DFT-PBEsol run on zinc-blende GaSb in F-43m, Mg on Ga's site, charge -1 finished: d(Mg–Sb) for the 4 closest Sb atoms = 2.73 Å